r2SCAN run on amorphous InGaZnO4 with a low mass density of 5.53 g cm⁻³, Ga atom (bonded to 5 O; 3.34 Å from the defect) at an O vacancy holding two H (charge 0; as two H on metals; the missing O was bonded to 1 In and 2 Ga; nearest metals Ga at 1.6 Å, In at 2.2 Å, Ga at 2.5 Å, Zn at 2.9 Å and Ga at 3.6 Å) (remark: such values missed their lab check; a learned potential made the glass) finished: ⁷¹Ga C_Q = 20.1 MHz, electric field gradient asymmetry parameter = 0.89
B2GP-PLYP-D3(BJ)//ωB97X-D3(BJ) run on dissociative electron attachment to gas-phase NH2OH yielding H⁻ and H2NO, parent molecule: hydroxylamine (remark: not checked against measurements) finished: thermochemical threshold at 0 K = 2.58 eV
PBE0-D3(BJ)/SMD//B3LYP-D4 run on acidic hydrolysis of [B(OH)2F-F]⁻ at the B-F bond by H3O⁺(aq), dissociative reaction path, 1 M etchant, 3 added explicit waters (remark: this method missed its lab check; the change with temperature is unreliable) finished: log₁₀(k_TST/s⁻¹) per bond (80 °C, [etchant] = 1 M) = 4.9, log₁₀(k_TST/s⁻¹) per bond (160 °C, [etchant] = 1 M) = 4.6
dielectric-dependent range-separated hybrid r²SCAN run on Br-for-S substitution in a freestanding 2H-phase MoS2 monolayer (remark: a further charge may be stable) finished: equilibrium charge state at midgap = 1 e, maximum stable charge state = 1 e, stable charge state, min. = -1 e
RPBE on r²SCAN geometries run on Ag (space group Fm-3m), V on Ag's site at the intrinsic stacking fault on (111) (remark: not checked against measurements) finished: ΔE_seg (site adjacent to the fault plane, nearest position, negative = segregation favored) = 0.017 eV, segregation energy at the lowest-energy site near the fault (negative = bound) = 0.001 eV
PBEsol run on wurtzite AlN with Y on 25% of the cation sites, with the dopants filling whole columns along c, stress-free, Al36Y12N48 cell (remark: the same calculation in r2SCAN+rVV10 missed its lab check) finished: optical dielectric constant normal to the c-axis = 5.47, extraordinary component of the high-frequency dielectric tensor, E ∥ c = 5.43
transition-state theory with Eckart tunneling on r²SCAN-D4//ωB97X-D3(BJ) run on gas-phase reaction WF6 + HOSiH2OSiH2OH → W(OSiH2OSiH2OH)F5 + HF, path: proton relay through the neighboring OH; second reactant: a molecular model of a pair of neighbouring silanols; surface modeled: silica (remark: not checked against measurements; the direct proton transfer may be lower) finished: base-10 logarithm of the limiting high-pressure rate constant k∞ in cm³ molecule⁻¹ s⁻¹ at 100 °C = -22.9, base-10 logarithm of the limiting high-pressure rate constant k∞ in cm³ molecule⁻¹ s⁻¹ at 200 °C = -21.6, base-10 logarithm of the limiting high-pressure rate constant k∞ in cm³ molecule⁻¹ s⁻¹ at 300 °C = -20.8, base-10 logarithm of the limiting high-pressure rate constant k∞ in cm³ molecule⁻¹ s⁻¹ at 400 °C = -20.2
PBE0-D3(BJ)/SMD//B3LYP-D4 with no outer waters run on aqueous binding of SO4²⁻ to [Cd(H2O)7]²⁺ yielding [Cd(SO4)(H2O)5] + 2 H2O, ligand, in any protonation state: sulfate (remark: the same calculation in ωB97M-V/SMD missed its lab check; the method's mean absolute error on like measurements is 8.8 log units) finished: log K for binding at 25 °C = 12.1
r²SCAN+rVV10 run on α-cristobalite SiO2(101) with 4.9 Q³ silanols/nm², In atom (bonded to 3 C, and to O of the surface) of intact adsorbed InEt3, coverage = 0.61/nm2 finished: smallest bonded In–C distance = 2.19 Å, In-C bond length (max) = 2.21 Å, adsorbate–substrate bond distance d(In–O) = 2.40 Å, height h above the top non-H atom of the adsorbate-free slab = 2.2 Å
ωB97M-V//PBE0-D3(BJ) run on gaseous NiCl2(NHMe2) finished: spin-state splitting EBS-singlet − E_triplet = 42.9 kJ/mol
r²SCAN+rVV10 run on wurtzite AlN alloyed with Be and Hf at 25% and 25% of the cation sites, respectively, 0 GPa, Al24Be12Hf12N48 quasirandom supercell, single configuration finished: average Born dynamical charge of N transverse to the c axis = -2.71 e, average cc component of the Born effective charge tensor of N = -3.00 e
rev-vdW-DF2 run on Mo(CH3)F4 adsorbed on Mo(110) (remark: this method missed its lab check; some starts fell apart, so it may be short-lived) finished: formation energy taking Mo(s), CH4(g), HF(g) and H2(g) as the reference states = -3.31 eV
RPBE//r²SCAN+rVV10 run on otherwise H-saturated Si(001)(2×1) containing rebonded SB steps, reaction SiHCl(g) → SiHCl* (addition to dangling bonds; the Si atom bridges the two sites) at two neighbouring rebonded atoms at a step's foot (bare Si and bare Si), surface cell area 4.73 nm² (remark: not checked against measurements) finished: reaction energy with the separated reactants as the zero of energy, to the product = -3.15 eV
TASK run on an O vacancy near the interface of Hf0.5Zr0.5O2/SiO2 on Si(001), 4.7 Å into the amorphous Hf0.5Zr0.5O2 from interface 3, the second interface of SiO2 with Hf0.5Zr0.5O2, at a site bonded to 2 Hf + 1 Zr (remark: one site in one model; the glass itself may hold the carrier; includes a wider rearrangement of the stack; not converged with the cell's size; a lower structure may be missing; the same calculation in HSE06 missed its lab check) finished: Et − Ev (+2/0), Si = 0.55 eV
transition-state theory with Eckart tunneling on ωB97M-V//ωB97X-D3(BJ) run on the gas-phase reaction Ru(C2H5)Cp(CO)2 + Si(OH)(OSiH3)3 → RuCp(OH)(CO)2 + Si(OSiH3)3(CH2CH3), second reactant: a molecular model of a lone silanol; surface modeled: silica (remark: not checked against measurements) finished: common logarithm of the limiting high-pressure reaction probability per collision at 100 °C = -39.7, common logarithm of the limiting high-pressure reaction probability per collision at 200 °C = -33.1, common logarithm of the limiting high-pressure reaction probability per collision at 300 °C = -28.8, common logarithm of the limiting high-pressure reaction probability per collision at 400 °C = -25.8
HSE06 run on m-HfO2, Co_i, charge +2, spin 1/2, about Ci symmetry, nucleus: O with 1 Co at 1.89 Å and 3 Hf at 2.15 to 2.22 Å, 1.89 Å from the atom with the most spin, mean of 2 alike finished: ¹⁷O hyperfine coupling (Axx + Ayy + Azz)/3 = 0.78 MHz, electron–nuclear dipolar coupling constant T for ¹⁷O (A∥ = A_iso + 2T) = 2.00 MHz, electric quadrupole interaction constant eQV_zz/h of O-17 = -3.68 MHz, asymmetry parameter η = 0.76, net unpaired spin inside the atomic Voronoi polyhedron = -0.018 electrons, p contribution to the site's PAW-sphere spin magnetisation = -0.017 electrons
ωB97M-V/SMD//B3LYP-D4 run on the aqueous reaction SiF3(GeH3) + H2O → SiF3(OH) + GeH4, undissociated molecules at 1 mol/L in pure water, no explicit solvent (remark: checked against only a few measurements) finished: Gibbs free energy of reaction at 25 °C = -101.2 kJ/mol, electronic energy change of the reaction = -85.3 kJ/mol
HSE06 on r²SCAN geometries run on amorphous In-Ga oxide (In:Ga = 1:1), O atom (bonded to 2 In and 1 Ga; 3.28 Å from the defect) at an O vacancy holding one H (charge -1; as H on metal; the missing O was bonded to 2 In and 1 Ga; nearest metals In at 1.8 Å, In at 2.1 Å, Ga at 2.1 Å, In at 3.7 Å and Ga at 3.7 Å) (remark: such values missed their lab check; a learned potential made the glass; metals trap two of the electrons, and in HSE06 such forms are almost never as stable as charge +1) finished: ¹⁷O QCC (C_Q) = 5.29 MHz
ωB97M-V//r²SCAN+rVV10 run on Ta(NtBu)(NEt2)3 adsorbed on hydroxylated anatase TiO2(001), with 4.7 terminal OH per nm², coverage 0.39 per nm², reacted: TaC16H40N4 (with H from the surface, unbound) (remark: not checked against measurements; the real surface's reconstruction is left out; other products may be lower) finished: reactive chemisorption energy, gas-phase reference (negative = exothermic) = -2.03 eV
ωB97M-V/SMD//B3LYP-D4 run on cleavage of the Ge–Ge bond in the Ge cluster model GeH2(GeH3)-GeH3 by aqueous H2F3⁻, with 3 extra water molecules treated explicitly, 1 mol L⁻¹ etchant, direct pathway involving no adduct (remark: this method missed its lab check; ωB97M-V's barriers for Ge and SiGe are far above those from measured etch rates) finished: maximum Gibbs energy rise from the reactants or any minimum to a later transition state at 25 °C = 147.8 kJ/mol, log₁₀(k_TST/s⁻¹) per bond (25 °C, [etchant] = 1 M) = -13.1, log10 of the dilute-limit bimolecular TST rate constant per bond in M⁻¹ s⁻¹ at 25 °C = -13.1
RPBE on rescaled rev-vdW-DF2 geometries run on single Zn-for-Cu substitution 1.0 Å under the terminating Al plane of θ-CuAl2(001) (remark: the same calculation in rev-vdW-DF2 missed its lab check on pure metals) finished: reaction energy ΔE for host + Zn(s) → Zn-substituted host + Cu(s) = 0.50 eV, impurity segregation energy, E(this site) − E(same site type 3.5 Å deep) = -0.15 eV
r2SCAN run on amorphous In-Ga oxide (In:Ga = 2:1), O atom (bonded to 3 In and 1 Ga; to 2 In and 1 Ga without the defect; 2.54 Å from the defect) at an O vacancy holding two H (charge 0; as two H on metals; the missing O was bonded to 3 In and 1 Ga; nearest metals Ga at 1.9 Å, In at 2.2 Å, In at 2.3 Å, In at 2.5 Å and In at 3.4 Å) (remark: such values missed their lab check; a learned potential made the glass) finished: ¹⁷O QCC (C_Q) = 2.89 MHz, electric field gradient asymmetry parameter = 0.42
LAK on r²SCAN geometries run on gallium zinc oxide (amorphous, 5 Ga per 1 Zn), O atom (bonded to 3 Ga; 3.02 Å from the defect) at an O vacancy (charge 0; the missing O was bonded to 3 Ga; nearest metals Ga at 1.5 Å, Ga at 1.6 Å, Ga at 2.2 Å, Ga at 3.4 Å and Ga at 3.7 Å) (remark: such values missed their lab check; a learned potential made the glass) finished: ¹⁷O QCC (C_Q) = 4.59 MHz
HISS run on one added water molecule (whole or as two hydroxyls) in amorphous In-Ga-Zn oxide (In:Ga:Zn = 5:1:3), at a site beside a void where it rests at charge 0 as two hydroxyls, with O bonded to In at 2.09 Å, In at 2.21 Å, and O bonded to Zn at 2.06 Å, In at 2.16 Å, In at 2.45 Å (remark: a learned potential made the glass; not checked against measurements, and a related check on crystals missed; one site in one model; includes a lasting rearrangement of the glass) finished: E(2 OH) − E(intact molecule) = -1.22 eV